Computed values

compound, space group, functional, D(E) averaged from about 0.4 eV below to about 0.4 eV above EF [states/eV per atom]
Ba3 In1 O1, R-3m, HSEsol, 0.690